Calculated properties

At the r2SCAN meta-GGA level, InAl2Sb3 (Imm2) shows a formation enthalpy of -0.2 eV per atom.